{"compound": "V3PtB4", "space_group": "Pmmm, No. 47", "system": "ε_biax = +3% in the (001) plane", "method": "LDA", "N(E) within ~0.2 eV of EF [states/eV per atom]": 0.764}
{"compound": "Sc2GaSb", "space_group": "Cmcm", "system": "-1.2% uniaxial strain along [001]", "method": "HSEsol", "N(E) within ~0.2 eV of EF [states/eV per atom]": 0.327, "E(ε) − E(0) [meV/atom]": 1.219, "σ (uniaxial, tension positive) [GPa]": -1.468}
{"compound": "Ti5Li3", "space_group": "P4/mmm, No. 123", "method": "HSE06", "N(E) within ~0.2 eV of EF [states/eV per atom]": 0.489}
{"compound": "Ti2CoPt2CuAl2", "space_group": "P-4m2, No. 115", "system": "+4.5% shear deformation between [001] and [100]", "method": "TM", "remark": "not the ground state", "N(E) within ~0.2 eV of EF [states/eV per atom]": 0.332, "spin polarization near EF [%]": 18.09, "maximum local spin moment [μB]": 1.554}